compound & space group & functional & calculated direct gap Eg^dir [eV] \\
\hline
TlLiS & P4/nmm & hybrid DFT (HSE06) & 1.95 \\